Computed values

At the transition-state theory on HSE06-D3(BJ)//r²SCAN+rVV10 with a CCSD(T) cluster correction level, the reaction O-SnBr3* + H2O → O-SnBr2(OH)* + HBr (co-reactant's ligand exchange; following O-H* + SnBr4 → O-SnBr3* + HBr; the grafted Sn is bonded to one O of the surface) on α-cristobalite SiO2(101) with a single-silanol density of 4.9 nm⁻² (simulation box cross-sectional area: 1.63 nm2) (remark: r2SCAN+rVV10 missed its lab check on barriers; the products lie above the transition state) shows a lg(k/s⁻¹) for passage over the barrier from the adsorbed state at 300 °C of 2.3 and a lg(k/s⁻¹) for passage over the barrier from the adsorbed state at 400 °C of 3.7.
At the DD-PBE0 on HSE06 geometries level, a complex of a substitutional nitrogen impurity at the phosphorus site and a missing indium atom in cubic InP (F-43m, No. 216) (charge -2, spin 1/2, about Cs symmetry, nucleus: In with 4 P at 2.55 to 2.58 Å, 2.56 Å from the atom with the most spin, mean of 2 alike) shows a net spin within the atom's Voronoi cell of 0.006 electrons.
At the PW6B95-D3(BJ)//ωB97X-D3(BJ) (ωB97X-V for some structures) level, the gas-phase formation of Ni(SiHCl2)Cl and HCl from NiCl2 and SiH2Cl2 by silylation (remark: not checked against measurements; the saddle lies below the separated products) shows an enthalpic barrier at 298 K from infinitely separated reactants along the singlet reaction path of 69.6 kJ mol⁻¹.
According to r²SCAN+rVV10//rev-vdW-DF2, CH3 adsorbed on a (111) iridium surface already carrying 1.9 acetylacetonate groups per square nanometer (1.61 nm² cell, acac: acetylacetonate) (remark: the same calculation in rev-vdW-DF2 missed its lab check on clean surfaces; the clean surface's cell may differ in width) has a coverage-induced change in adsorption energy from the clean surface (positive if weaker) of 0.02 eV.
At the hybrid DFT (HSE06) level, Zn0.67Mg0.33O (wurtzite), Ga content 8.33% of cation sites, compensating cation vacancies 4.17% of cation sites (σ = 0, monodomain, single SQS configuration, Zn26Mg16Ga4O48) (remark: not checked against measurements) shows a second-order elastic constant C11 of 197 GPa, a second-order elastic constant C12 of 106 GPa, a second-order elastic constant C13 of 92 GPa, a second-order elastic constant C33 of 157 GPa and a second-order elastic constant C44 of 45 GPa.
At the DFT (r2SCAN) level, a regular Si-O bond near the interface of orthorhombic HfO2(100) on amorphous SiO2 (0.6 Å into the amorphous SiO2 from interface 1, total charge 0, reaction: among the atoms of Si-O + H2O, a step that breaks Hf-O, Hf-O and O-H and forms Hf-O and O-H) (remark: one path at one site in one model; a more direct path may be much lower; not checked against measurements) shows an energy at the top of the minimum-energy path relative to the unreacted neutral site and isolated H2O of 0.79 eV.
According to rev-vdW-DF2, the surface-bound Cl atom on a slab of RuAl(110) with Al and Ru in the top layer (1.3 Cl/nm², most stable site) has a z(Cl) − z(top atoms of clean surface) of 1.90 angstrom, a distance from the chlorine atom to its nearest aluminum neighbor of 2.43 angstrom, a distance from the chlorine atom to its nearest ruthenium neighbor of 2.49 angstrom and a q_Bader(Cl) of -0.61 e.
According to DFT-PBEsol, the band of the antisymmetric Hf-O stretch of O bonded to three Hf and Mo (one mode per cell) at the reacting site after the step MoCl5 → MoCl4* + Cl* on bare monoclinic HfO2(-111) (1.3 nm² cell) (remark: the product may have lower forms) has an average interatomic distance in the bonds that stretch of 2.129 angstrom.
According to r²SCAN+rVV10, the band of the bend of SiH bonded to Ge and two Si (mixed with the bend of SiH bonded to three Si; 2 modes per cell) beside the reacting site before the step SiH2Cl2(g) → SiH2Cl* + Cl* (at two bonded surface atoms (bare Si and bare Ge)) on otherwise H-covered Si(110) (1.3 nm² cell) (remark: not checked against measurements) has an IR band intensity per simulation cell (electric field along the surface normal) of 1.7 km/mol.
According to DFT-PBEsol, a single Pd adatom on monolayer WSe2 (remark: the same calculation in r2SCAN+rVV10 missed its lab check on barriers) has an adatom migration barrier for hopping in the most favorable direction of 0.426 eV.
At the PBEsol + non-self-consistent spin-orbit coupling on rescaled r²SCAN geometries level, a free-standing 1.48 nm thick (110) film of OsAl (Pm-3m) (7 atomic layers, 300 K, current along [1-10]) (remark: not checked against measurements) shows a ballistic conductance per unit width G/W of 15.4 G₀/nm, an area-specific ballistic conductance G_bal/A of 0.806 ×10¹⁵ S/m², a (G_bal/A)/(G_bal/A)_bulk of 0.645 and a ratio of electrical conductivity to that of the bulk for a common constant relaxation time of 0.476.
At the rev-vdW-DF2//r²SCAN+rVV10 level, the reaction Sc* + 3 F* + 2 HNMe2(g) → Sc vacancy + ScF(NMe2)2(g) + 2 HF(g) at a top Sc atom (originally bonded to 6 F) on six-coordinated surface site of ScF3(100) (periodic surface cell, 1.62 nm² in area) (remark: r2SCAN+rVV10 missed its lab check on which materials etch; includes a rearrangement of the surface; the vacancy's form may be peculiar to r2SCAN+rVV10) shows a ΔE_overall per atom removed of 6.84 eV.
According to ωB97M-V//ωB97X-D3(BJ), the gas-phase dissociative ionization e⁻ + MgCp(vinyl) → MgCp + C2H3⁺ + 2 e⁻ (remark: not checked against measurements) has a 0 K thermochemical threshold energy of 11.65 eV.
According to PBEsol on HSE06 geometries, a complex of a substitutional silicon impurity at the gallium site and a missing gallium atom in zincblende GaAs (charge 0, spin 1, about C1 symmetry, nucleus: As with 4 Ga at 2.45 to 2.48 Å, 4.02 Å from the atom with the most spin) (remark: the ground state is unsure; the isotropic part lacks core polarization; in a test radical the isotropic part was over 25% off the all-electron value) has a ⁷⁵As isotropic hyperfine coupling constant a_iso of 10.3 MHz and a ⁷⁵As anisotropic hyperfine constant b (A∥ = a + 2b) of 7.24 MHz.
At the optB88-vdW//rev-vdW-DF2 level, *CH3N(CH2)CH3 → *CH3N(CH2)CH2 + *H on NiAl(100) (Al-terminated) (remark: the same calculation in rev-vdW-DF2 missed its lab check) shows a forward activation barrier from the adsorbed reactant of 1.14 eV.
At the DFT (r2SCAN) level, a substitutional manganese impurity at the magnesium site in cubic ordered Mg0.125Zn0.875Se (F-43m, No. 216) (alloy with an ordered atomic arrangement) shows a Mn–Se nearest-neighbour bond length for charge 0 of 2.52 angstrom and a Δr(Mn) from the lattice site, q = 0 of 0.01 angstrom.
At the r²SCAN ΔSCF on r²SCAN+rVV10 geometries level, a C atom (in C2H6In; bonded to 3 H and In; C-In 2.15 Å) of reacted InMe3 (split into C2H6In (on F and O) and CH3 (on Zn)) on wurtzite ZnO(10-10) fluorinated to 11.9 F/nm² (coverage 0.75 × 10¹⁴ cm⁻²) (remark: its lab check passed, but had no case like this; the surface is metastable, as it has a lower form; other products may be lower) shows an E_B(C 1s) (adsorbate-free surface E_vac = 0, calibrated to one experimental line) of 290.10 eV.
At the r²SCAN+rVV10 level, the reaction F* + H* → HF(g) (recombinative desorption) at an adatom and the nearest rest atom (Ge-F and Sn-H) on otherwise clean 2×2 adatom reconstruction of Ge(111) (slab model with a 1.66 nm² lateral cell) (remark: this method missed its lab check on barriers) shows an E_act of 1.19 eV and a ΔE‡_rev (adsorbed products) of 0.66 eV.
At the r²SCAN+rVV10 with HSE06 band edges level, a substitutional rhenium impurity at the bismuth site in rhombohedral Bi2Se3 (R-3m, No. 166) (remark: a charge may not be stable; a further charge may be stable; this method missed its lab check) shows a most positive stable charge of 2 e.
According to HSE06-D3(BJ)//r²SCAN+rVV10, the etch step SF6(g) → 3 F (each on 1 Al) + SF3 (on 1 N) (SF6 breaking its S-F bond) on bare AlN(10-10) (0.93 nm² cell) has a theoretical E_gap (thin slab, incl. surface states, before reaction) of 3.89 eV, a slab HOMO energy vs. vacuum before the reaction step of -6.34 eV, a slab conduction band minimum (CBM) including surface states, relative to vacuum, before reaction of -2.45 eV and a theoretical electronic band gap of the product-adsorbed thin slab, with surface states included of 2.02 eV.
At the DFT (r2SCAN) level, an O atom (bonded to 1 Ga and 3 Zn; 2.92 Å from the defect) at an O vacancy holding one H (charge +1; as H on metal; the missing O was bonded to 2 Ga and 1 Zn; nearest metals Ga at 1.8 Å, Zn at 2.2 Å, Ga at 2.9 Å, Zn at 3.1 Å and Zn at 3.2 Å) in a-In–Ga–Zn–O with cation ratio In:Ga:Zn = 1:1:2 (remark: not checked against measurements; a learned potential made the glass; includes a lasting rearrangement of the glass; without the cell's charged background, about 0.2 eV higher per unit of positive charge; with the core hole its sign may differ) shows an initial-state O 1s core-level binding energy shift relative to the O average in the defect-free film of 0.32 eV and an initial-state O 1s core-level shift (CLS) from the same atom's binding energy in the pristine structure of 0.17 eV.
At the PW6B95-D3(BJ)//ωB97X-D3(BJ) level, the gas-phase reaction Mo(cyclo[CH2CHCHCHCHCHCH])(CO)2 + Si(CH3)(OSiH3)3 → Mo(cyclo[CH2CHCHCHCHCHCH])(Si(OSiH3)3)(CH3)(CO)2 (second reactant: a molecular model of a methyl; surface modeled: a low-k organosilicate) (remark: not checked against measurements; the path may end in a higher isomer of the product) shows a Δ_rH(298 K) of -24.9 kJ mol⁻¹.
At the DD-PBE0 level, an O vacancy in amorphous In-Ga oxide (In:Ga = 3:1) (28 sampled sites that can trap electrons, Fermi level at the conduction band minimum) (remark: a learned potential made the glass; not checked against measurements) shows a percentage of sites with q = 0 as the lowest-energy charge state of 39 %.
According to DFT-PBEsol, Sn diffusion along the Rh(111)/O-terminated α-quartz SiO2(0001) coincidence interface (13:4 heterointerface supercell, azimuthal angle 13.9°, misfit strain of -1.5% and -1.5% accommodated in SiO2) (remark: the same calculation in r2SCAN missed its lab check; an idealized interface; metastable, as the host can rebuild around the defect) has a solute segregation energy from the preferred site in bulk rhodium (negative for binding) of -0.96 eV.